First-principles data

| Compound | System | Functional | Remark | Log10 of the reaction probability per collision from the gas (300 °C, if the layer doesn't block it) |
|---|---|---|---|---|
| the reaction HCOOH* → HCOO* + H* on Ru(0001) precovered with 1.3 dmbd per nm² | 1.59 nm² cell, dmbd: 2,3-dimethylbutadiene | harmonic transition-state theory on optB88-vdW//rev-vdW-DF2 | the same calculation in rev-vdW-DF2 missed its lab check on clean surfaces' barriers; any barrier to entering the layer is left out | 0.0 |
| the reaction Rh(acac)(CO)2* → Rh(CH3C(O)CHC(CH2)O)(CO)2* + H* on Rh(111) precovered with 6.4 CH3 per nm² | 1.57 nm² cell, acac: acetylacetonate | harmonic transition-state theory on RPBE//rev-vdW-DF2 | the barrier may be too high, as the path starts above the reactants' lowest state; any barrier to entering the layer is left out; may be too fast, as any rise to the separated fragments isn't counted | -24.7 |